{"compound": "tetragonal ZrIn3", "space_group": "I4/mmm", "system": "V_In (q = 0) (site 1 of 2), 36-atom host supercell, In-rich regime", "method": "GGA-PBEsol", "ΔE_f [eV]": 1.89}
{"compound": "orthorhombic Ga8AsSb7", "space_group": "Amm2", "system": "Ga_i (q = 0), supercell size: 32 atoms, reference: pure elements", "method": "GGA-PBEsol", "remark": "doubtful", "ΔE_f [eV]": 1.42}
{"compound": "orthorhombic TiV2WN2", "space_group": "Imm2", "system": "(010) surface, 8.4 Å slab", "method": "r2SCAN+SOC", "DOS within ~0.2 eV of E_F [states/eV per atom]": 0.804}
{"compound": "Ru2PtAl3", "system": "film with its surfaces parallel to the (101) planes, around 11 Å thick, {310} surface in the parent cubic setting", "method": "HSE", "remark": "doubtful", "electron work function [eV]": 3.88}
{"compound": "monoclinic SrSb2", "space_group": "P21/m", "system": "(110) surface, 9.5 Å slab", "method": "HSE", "DOS within ~0.2 eV of E_F [states/eV per atom]": 0.371}
{"compound": "Fe4Pd3Pt2", "space_group": "Imm2", "method": "r²SCAN", "remark": "doubtful: the cells may differ in a second way, such as a distortion that only some of them made, so their differences needn't come from the stated change", "largest local spin magnetic moment μ_spin [Bohr magnetons]": 3.302, "mixing enthalpy with respect to I4/mmm Fe4Pd5 and I4/mmm Fe4Pt5 [meV atom⁻¹]": -16.47}
{"compound": "ScHfIrPd", "space_group": "F-43m", "system": "(110) surface, 4.6 Å film", "method": "r2SCAN+SOC", "DOS within ~0.2 eV of E_F [states/eV per atom]": 0.717}
{"compound": "cubic TiV2Mo", "space_group": "Fm-3m", "system": "(110) surface, 4.3 Å slab", "method": "LDA", "electron work function [eV]": 4.00}
{"compound": "Mg2SSe", "space_group": "I-42d", "system": "(110) surface, 10.2 Å film", "method": "PBEsol+D3(BJ)", "surface energy [J m⁻²]": 0.79}
{"compound": "triclinic Sc3PTe", "space_group": "P-1", "system": "O_i (q = 0), calculated in a cell of 30 atoms", "method": "r²SCAN", "largest host-atom relaxation distance [Å]": 0.193}
{"compound": "rhombohedral WCo", "space_group": "R-3m", "method": "PBEsol+SOC", "net magnetization [μB per atom]": 0.30}
{"compound": "hexagonal Rb2KAs", "space_group": "P63/mmc", "method": "HSE", "volume per atom [Å3/atom]": 41.2}
{"compound": "tetragonal Hf4C3N", "space_group": "P4/mmm", "method": "r²SCAN", "heat of formation [eV atom⁻¹]": -1.38}
{"compound": "monoclinic GaB3N2P2", "space_group": "Cm", "method": "r2SCAN+rVV10", "DOS within ~0.4 eV of E_F [states/eV per atom]": 0.104}
{"compound": "B1 cerium antimonide", "system": "(110) surface, 6.6 Å slab", "method": "PET-OMat-S (machine-learned potential)", "surface energy [J m⁻²]": 0.59}
{"compound": "triclinic Pt2Pd8Sn", "space_group": "P-1", "system": "Sn_Pt (q = 0), calculated in a cell of 33 atoms", "method": "r²SCAN", "DOS within ~0.4 eV of E_F [states/eV per atom]": 0.954}